* a-SiO2 slab with 4.1 surface OH per nm², bis(ethylcyclopentadienyl)ruthenium adsorbed on a full inhibitor layer of trimethoxy(propyl)silane (bound by Si(nPr)(OMe)3 + H* → SiC5H13O2* + CH4O; 2.8 per nm²), less one molecule per cell,, 1.45 nm² cell, gas at 10 Pa: transition-state theory on HSE06-D3(BJ)//r²SCAN+rVV10 (remark: not checked against measurements; one patch of a glass that a learned potential made; the slab has a lower form; with estimated vibrations) log10 of the equilibrium fractional coverage by the intact molecule, ignoring reactions (250 °C) -7.1